Calculated properties

the YScRuAg (110) surface in P4mm (11.7 Å thick) was studied in HSE06, where its computed band gap equals 0.00 eV.